Simulation summary

Task: estimate the derived from G0W0 from HSE06 result for cubic AlN₉ (Pm3̄m).
Answer: one-shot GW bandgap correction ΔE_g on top of HSE06 2.51 eV

Task: estimate the r2SCAN+rVV10 result for the tetragonal AgAs₂P (001) surface (I4̄2d) (remark: may be polar).
Answer: γ_surf 0.64 J/m2

Task: estimate the the RPA on the bulk modulus (on r2SCAN's orbitals) result for BeAl2O4 (Pnma).
Answer: bulk modulus K calculated within the RPA 239 GPa
In the lab, it shows a bulk modulus of 240 GPa (chrysoberyl, single crystal, 298 K, adiabatic).

Task: estimate the DFT (r2SCAN) result for LaAl2 (I41/amd).
Answer: V/N 25.7 Å^3/atom

Task: estimate the G0W0 from r2SCAN result for monoclinic RbNaN₂O₆ (Pc) (start: r²SCAN).
Answer: min. E_g^dir (G0W0, r2SCAN start) 7.91 eV and energy difference between the lowest direct and fundamental quasiparticle gaps (G₀W₀, r²SCAN starting point) 0.03 eV

Task: estimate the DFT (r2SCAN) result for orthorhombic TcZn₂O₄ (C222₁).
Answer: formation energy -1.63 eV per atom

Q: What does r2SCAN+rVV10 give for orthorhombic CuPt₄Sb₃ (Cmcm)?
A: The mass density is 13.06 g/cc, the formation energy with respect to competing phases is 61 meV atom⁻¹, the cohesive energy is 4.93 eV per atom and the Fermi-level density of states is 0.42 per eV per atom.

Task: estimate the r2SCAN+U result for triclinic MoCoF₅ (P1̄).
Answer: formation energy -2.50 eV per atom

Q: What does PET-OMat, harmonic, on a structure that the potential relaxed and DFT didn't give for hexagonal Ti₇Ge (P6̄m2)?
A: The MLIP-predicted lowest ω_opt(Γ) (< 0 if imaginary) is 16 cm^-1, the highest Γ-point phonon frequency without LO-TO splitting (machine-learning potential) is 306 cm^-1, the MLIP-predicted frequency of the softest cell-doubling mode (negative for an unstable mode) is 8 cm^-1, the wavenumber of the largest imaginary mode from a machine-learned force field (written as negative, 0 if absent) is 0 cm^-1, the upper limit of the phonon spectrum predicted by an ML potential is 306 cm^-1 and the MLIP-predicted mean phonon wavenumber is 185 cm^-1.

Task: estimate the DFT (r2SCAN) result for orthorhombic Ta₃AlN₆ (Pnma).
Answer: net spin moment 0.00 Bohr magnetons per atom

Task: estimate the HSEsol result for GaCsSe₂-mC16 (C2/c).
Answer: calculated band gap E_g 3.51 eV

Q: What does r2SCAN+U give for Mn2Fe2OsF15 (Cc) (remark: the magnetic order is undecided)?
A: The largest atom-resolved magnetic moment is 4.04 μ_B, the magnetic polarization J is 0.00 T, the spin polarization ratio at the Fermi energy (absolute value) is 0.00 % and the energy advantage of parallel spin alignment over the best alternative arrangement is -70 meV per magnetic atom.

Q: What does r2SCAN, Reuss's bound at 300 K give for monoclinic BiTlO₄ (P2₁/c)?
A: The bulk modulus (Reuss bound) at 300 K calculated with r²SCAN is 109.4 GPa.

Q: What does r2SCAN+rVV10 give for orthorhombic SnIn₂O₄ (Pbca)?
A: The mass density is 6.64 g/cc, the formation energy with respect to competing phases is 49 meV atom⁻¹ and the cohesive energy is 4.61 eV per atom.

Task: estimate the r2SCAN+rVV10 result for Co2NiCu3As3 (P21/m) (remark: the magnetic order is undecided).
Answer: net spin moment 0.06 Bohr magnetons per atom

Task: estimate the DFT (r2SCAN) result for tetragonal HgCuBa₂O₄ (P4/mmm).
Answer: mass density 6.88 g/cc, formation energy with respect to competing phases -6 meV atom⁻¹ and cohesive energy 4.30 eV per atom

Q: What does r2SCAN+rVV10 give for orthorhombic InBiPb₂TeSe₃ (Pmmm)?
A: The mass density is 7.82 g/cc, the formation energy with respect to competing phases is 104 meV atom⁻¹, the cohesive energy is 3.21 eV per atom and the Fermi-level density of states is 0.25 per eV per atom.

Q: What does r2SCANh give for ScBe4C2N (R3m)?
A: The net spin moment is 0.00 Bohr magnetons per atom.

Task: estimate the DFT (r2SCAN) result for tetragonal GaFe (P4/mmm).
Answer: stabilisation energy of spiral magnetic order with respect to the lowest-energy collinear order 0.0 meV per magnetic atom, spin rotation per unit length along the spiral propagation direction 0 ° per nm, deviation from collinearity of the nearest mutually rotated spins in the spin spiral 0.00 degrees and relative reduction in the energy cost of a spin twist due to competing magnetic couplings 20 %

Task: estimate the r2SCAN+U+rVV10 result for monoclinic Ni₂Bi₂O₅ (P2).
Answer: net spin moment 0.00 Bohr magnetons per atom

Task: estimate the DFT (r2SCAN) result for triclinic ZrCu₂GeO₆ (P1̄).
Answer: mass density 6.01 g/cc, formation energy with respect to competing phases 48 meV atom⁻¹ and cohesive energy 5.38 eV per atom

Task: estimate the DFT (r2SCAN) result for tetragonal Cr₅B₂As (I4/mcm).
Answer: modulus of rigidity 121 GPa and elastic modulus (E) 283 GPa

Task: estimate the r2SCAN+rVV10 result for rhombohedral Ga₃SbTe₃ (R3m).
Answer: modulus of rigidity 25 GPa and elastic modulus (E) 62 GPa

Task: estimate the DFT (r2SCAN) result for monoclinic MgGd₂O₄ (P2₁/m) (remark: the magnetic order is undecided).
Answer: largest atom-resolved magnetic moment 6.87 μ_B, magnetic polarization J 0.00 T and energy advantage of parallel spin alignment over the best alternative arrangement -3 meV per magnetic atom